Computed values

Within rev-vdW-DF2, HCOOH(ads) → CHOH(ads) + O(ads) on Mo(321) at a (CH3)3CN precoverage of 3.0 nm⁻² (1.67 nm² cell) (remark: this method missed its lab check on clean surfaces' barriers; the layer has a lower arrangement that the search missed; counts from the reactant's rearranged layer; the search may have missed a lower arrangement of the layer; any barrier to entering the layer is left out) is found to have an energy of the transition state relative to the gas-phase reactant of -1.08 eV.
Within RPBE//rev-vdW-DF2, HCHO(ads) → CH2(ads) + O(ads) on chd-precovered (1.9 nm⁻²) Ru(0001) (1.59 nm² cell, chd: 1,3-cyclohexadiene) (remark: any barrier to entering the layer is left out) is found to have an energy of the transition state relative to the gas-phase reactant of 0.44 eV.
Ir(acac)(CO)2* → Ir(acac)(CO)* + CO* on Ir(211) with 4.4 Al per nm² preadsorbed (1.82 nm² cell, acac: acetylacetonate) was studied in optB88-vdW//rev-vdW-DF2 (remark: the same calculation in rev-vdW-DF2 missed its lab check on clean surfaces' barriers; only an estimate, as no saddle converged), where its energy of the transition state relative to the gas-phase reactant equals -2.92 eV and its energy of the transition state less that on the clean surface, both relative to the gas equals 1.32 eV.
Within optB88-vdW//rev-vdW-DF2, the TaI5* → TaI4* + I* step on Si-terminated TaSi2(10-12) at a N(CH3)2 precoverage of 3.9 nm⁻² (1.53 nm² cell) (remark: the same calculation in rev-vdW-DF2 missed its lab check on clean surfaces' barriers; the surface itself rearranges) is found to have an energy of the transition state relative to the gas-phase reactant of -0.61 eV.
the surface reaction SiH2Cl2* → SiHCl2* + H* over NiSi(111) (Ni/Si termination) at a Me-amd coverage of 1.9 per nm² (1.54 nm² cell, Me-amd: N,N'-dimethylacetamidinate) was studied in r2SCAN+rVV10//rev-vdW-DF2 (remark: the same calculation in rev-vdW-DF2 missed its lab check on clean surfaces' barriers; the barrier may be too high, as the path starts above the reactants' lowest state; the layer rearranges into a higher form than its reference, and a lower one may exist; the search may have missed a lower arrangement of the layer; the saddle is mainly another motion than the bond's breaking), where its energy of the transition state relative to the gas-phase reactant equals -0.06 eV.
Within r2SCAN+rVV10//rev-vdW-DF2, the reaction SiH3N(CH3)2* → SiH2N(CH3)2* + H* on Ni-terminated δ-Ni2Si(100) (axes b < a < c) precovered with 2.9 CH2CHCH2 per nm² (1.05 nm² cell) (remark: the same calculation in rev-vdW-DF2 missed its lab check on clean surfaces' barriers; the layer rearranges into a higher form than its reference, and a lower one may exist; the top lies below the separated reactants or products) is found to have an energy of the transition state relative to the gas-phase reactant of -1.77 eV and an energy of the transition state less that on the clean surface, both relative to the gas of 0.66 eV.
Within optB88-vdW//rev-vdW-DF2, (CH3)3CNH2(ads) → CH3C(CH2)(CH3)NH2(ads) + H(ads) on Rh(111) at a CO precoverage of 7.9 nm⁻² (1.01 nm² cell) (remark: the same calculation in rev-vdW-DF2 missed its lab check on clean surfaces' barriers; any barrier to entering the layer is left out) is found to have an energy of the transition state relative to the gas-phase reactant of -1.06 eV.
the dissociation of adsorbed MoOCl4 into adsorbed MoOCl3 and Cl on the H-covered, Si-terminated Mo3Si(110) surface (14.8 H nm⁻²) (1.35 nm² cell) was studied in rev-vdW-DF2 (remark: this method missed its lab check on clean surfaces' barriers; the saddle has no imaginary mode on a rigid slab; the layer rearranges into a higher form than its reference, and a lower one may exist; any barrier to entering the layer is left out), where its energy of the transition state relative to the gas-phase reactant equals -2.82 eV.
Within rev-vdW-DF2, the reaction AlH3(N(CH3)3)* → AlH2(N(CH3)3)* + H* on Al-terminated γ-TiAl(110) precovered with 7.3 Br per nm² (1.37 nm² cell) (remark: this method missed its lab check on clean surfaces' barriers; the layer has a lower arrangement that the search missed; the surface itself rearranges; counts from the reactant's rearranged layer; the top may be too high, as its layer is in a higher form than the reactant's; may include a further rebuilding of the surface; any barrier to entering the layer is left out) is found to have an energy of the transition state relative to the gas-phase reactant of -1.76 eV.
the reaction SiH2Cl2* → SiH2Cl* + Cl* on Si-terminated NiSi2(111) precovered with 8.7 Cl per nm² (1.15 nm² cell) was studied in optB88-vdW//rev-vdW-DF2 (remark: the same calculation in rev-vdW-DF2 missed its lab check on clean surfaces' barriers; the barrier may be too high, as the path starts above the reactants' lowest state; the surface itself rearranges; the layer rearranges into a higher form than its reference, and a lower one may exist), where its energy of the transition state relative to the gas-phase reactant equals 2.79 eV.
the reaction Co(tmeda)Cl2* → Co(CH3N(CH2)CH2CH2N(CH3)CH3)Cl2* + H* on Co/Si-terminated CoSi(100) precovered with 6.4 Cl per nm² (1.56 nm² cell, tmeda: tetramethylethylenediamine) was studied in rev-vdW-DF2 (remark: this method missed its lab check on clean surfaces' barriers; the barrier may be too low, as DFT didn't follow the whole path; any barrier to entering the layer is left out), where its energy of the transition state relative to the gas-phase reactant equals 0.04 eV.
the reaction Cu(P(CH3)3)(acac)* → Cu(acac)* + P(CH3)3* on Al-terminated θ-CuAl2(001) precovered with 16.4 H per nm² (1.83 nm² cell, acac: acetylacetonate) was studied in r2SCAN+rVV10//rev-vdW-DF2 (remark: the same calculation in rev-vdW-DF2 missed its lab check on clean surfaces' barriers; the saddle has no imaginary mode on a rigid slab; the surface itself rearranges; the layer rearranges into a higher form than its reference, and a lower one may exist; may include a further rebuilding of the surface), where its energy of the transition state relative to the gas-phase reactant equals -1.76 eV.
elimination of one N(CH3)2 ligand from surface-bound Al(N(CH3)2)2(ethylcyclopentadienyl), leaving Al(N(CH3)2)(ethylcyclopentadienyl)* and N(CH3)2* on the Al-terminated (10-11) face of Ni2Al3 was studied in optB88-vdW//rev-vdW-DF2 (remark: the same calculation in rev-vdW-DF2 missed its lab check; the barrier may be far too high, as the path may not begin at the reactant's lowest pose), where its energy of the transition state relative to the gas-phase reactant equals -2.63 eV.
Within RPBE//rev-vdW-DF2, CO dissociation to C* + O* on Al/Co-terminated CoAl(110) at 6.6 CO nm⁻² precoverage (0.91 nm² cell) (remark: the layer rearranges into a higher form than its reference, and a lower one may exist; any barrier to entering the layer is left out) is found to have an energy of the transition state relative to the gas-phase reactant of 1.14 eV.
Within r2SCAN+rVV10//rev-vdW-DF2, SiHCl3* scission to SiCl3* + H* on Si-terminated IrSi (011) (axis convention b < a < c) precovered by 5.1 F nm⁻² (1.57 nm² cell) (remark: the same calculation in rev-vdW-DF2 missed its lab check on clean surfaces' barriers; any barrier to entering the layer is left out) is found to have an energy of the transition state relative to the gas-phase reactant of -0.24 eV.
Within optB88-vdW//rev-vdW-DF2, the elementary step Rh(CH2CHCH2)(CO)2* → Rh(CH2CCH2)(CO)2* + H* on the Rh-precovered (20.2 per nm²) Si-terminated RhSi(011) surface of MnP type, axes b < a < c (1.58 nm² cell) (remark: the same calculation in rev-vdW-DF2 missed its lab check on clean surfaces' barriers; the surface itself rearranges) is found to have an energy of the transition state relative to the gas-phase reactant of -3.56 eV and an energy of the transition state less that on the clean surface, both relative to the gas of -2.64 eV.
Within r2SCAN+rVV10//rev-vdW-DF2, the reaction Al(EtCp)I2* → Al(EtCp)I* + I* on Al/Ir-terminated IrAl(110) (remark: the same calculation in rev-vdW-DF2 missed its lab check; DFT didn't follow the whole path) is found to have an energy of the transition state relative to the gas-phase reactant of -4.13 eV.
the reaction H2* → 2 H* on Si-terminated tetragonal WSi2(112) precovered with 8.0 Cl per nm² (1.24 nm² cell) was studied in r2SCAN+rVV10//rev-vdW-DF2 (remark: the same calculation in rev-vdW-DF2 missed its lab check on clean surfaces' barriers; the layer has a lower arrangement that the search missed; the surface itself rearranges; may include a further rebuilding of the surface; the saddle is mainly another motion than the bond's breaking), where its energy of the transition state relative to the gas-phase reactant equals 0.52 eV.
Within RPBE//rev-vdW-DF2, the reaction Co(Me-amd)2* → Co(CH3NC(CH2)NCH3)(Me-amd)* + H* on Si-terminated CoSi2(111) precovered with 2.0 Me-amd per nm² (1.49 nm² cell, Me-amd: N,N'-dimethylacetamidinate) (remark: the layer rearranges into a higher form than its reference, and a lower one may exist) is found to have an energy of the transition state relative to the gas-phase reactant of 2.08 eV and an energy of the transition state less that on the clean surface, both relative to the gas of 2.81 eV.
Within RPBE//rev-vdW-DF2, the reaction SiH3N(CH3)2* → SiH2N(CH3)2* + H* on Si-terminated C54-TiSi2(111) precovered with 8.8 CH3 per nm² (1.36 nm² cell) (remark: the barrier may be far too high, as the path may not begin at the reactant's lowest pose; the surface itself rearranges; the layer rearranges into a higher form than its reference, and a lower one may exist; may include a further rebuilding of the surface) is found to have an energy of the transition state relative to the gas-phase reactant of 2.27 eV.
decomposition of SiH3N(CH3)2* to N(CH3)2* + SiH3* on t-MoSi2(112) with Si termination and a precoverage of 6.5 Br/nm² (1.24 nm² cell) was studied in r2SCAN+rVV10//rev-vdW-DF2 (remark: the same calculation in rev-vdW-DF2 missed its lab check on clean surfaces' barriers; the layer has a lower arrangement that the search missed; the barrier may be too high, as the path starts above the reactants' lowest state; the surface itself rearranges), where its energy of the transition state relative to the gas-phase reactant equals 1.45 eV and its energy of the transition state less that on the clean surface, both relative to the gas equals 2.33 eV.
the dissociation of adsorbed SiHCl3 into adsorbed SiHCl2 and Cl on the F-covered, Si-terminated NbSi2(10-12) surface (16.3 F nm⁻²) (1.53 nm² cell) was studied in rev-vdW-DF2 (remark: this method missed its lab check on clean surfaces' barriers; the layer has a lower arrangement that the search missed; the barrier may be too high, as the path starts above the reactants' lowest state; the surface itself rearranges; the layer rearranges into a higher form than its reference, and a lower one may exist; may include a further rebuilding of the surface), where its energy of the transition state relative to the gas-phase reactant equals 3.90 eV.
AlH2(hfac)(a) → AlH2(a) + hfac(a) on the copper (111) surface (hfac: hexafluoroacetylacetonate) was studied in rev-vdW-DF2 (remark: this method missed its lab check; DFT didn't follow the whole path), where its energy of the transition state relative to the gas-phase reactant equals 0.37 eV.
the reaction Al(CH3)3* → Al(CH3)2* + CH3* on Al-terminated RuAl(100) precovered with 2.5 (EtCp) per nm² (1.61 nm² cell) was studied in r2SCAN+rVV10//rev-vdW-DF2 (remark: the same calculation in rev-vdW-DF2 missed its lab check on clean surfaces' barriers; the barrier may be far too high, as the path may not begin at the reactant's lowest pose; the saddle has no imaginary mode on a rigid slab; the layer rearranges into a higher form than its reference, and a lower one may exist; the search may have missed a lower arrangement of the layer; any barrier to entering the layer is left out), where its energy of the transition state relative to the gas-phase reactant equals 0.02 eV.
Within RPBE//rev-vdW-DF2, the elementary step SiCl2F2* → SiClF2* + Cl* on the Si-terminated (210) surface of HfSi (cell with b < c < a) (remark: DFT didn't follow the whole path) is found to have an energy of the transition state relative to the gas-phase reactant of 0.60 eV.
Within RPBE//rev-vdW-DF2, ZrF4* ⟶ ZrF3* + F* on the Si-terminated ZrSi2(021) surface (c < a < b) (remark: an earlier saddle may be higher; only an estimate, as no saddle converged; the top lies below the separated reactants or products) is found to have an energy of the transition state relative to the gas-phase reactant of 0.00 eV.